According to r²SCAN+rVV10, tungsten(IV) selenide (WSe2) (P63mc, no. 186) has a gap slope with pressure of -95.7 meV/GPa, a calculated gap slope with log volume of 3.39 eV, a calculated least direct gap slope with log volume of -0.58 eV and a hydrostatic bulk modulus of 35.4 GPa. In the lab, WSe2 (P63/mmc) shows a bulk modulus of 72 GPa.
According to r²SCAN+U, beta-ferrous sulphate has a gap slope with pressure of -13.8 meV/GPa, a calculated gap slope with log volume of 1.01 eV, a calculated least direct gap slope with log volume of 1.01 eV, a log moment slope with log volume of 0.05 and a hydrostatic bulk modulus of 73.1 GPa.
According to r²SCAN, BaBe2(BO3)2 (Fddd, no. 70) has a gap slope with pressure of 101 meV/GPa, a calculated gap slope with log volume of -8.27 eV, a calculated least direct gap slope with log volume of -8.93 eV and a hydrostatic bulk modulus of 82.2 GPa.
At the r²SCAN+rVV10 level, C7H4N2O2Se (P21, no. 4) shows a gap slope with pressure of -177 meV/GPa, a calculated gap slope with log volume of 2.45 eV, a calculated least direct gap slope with log volume of 2.45 eV and a hydrostatic bulk modulus of 13.9 GPa.